Within r2SCAN+rVV10, a (113)-oriented Li4HgBi3 surface (P4/mmm, No. 123) is found to have a surface energy σ of 0.5 J/m2.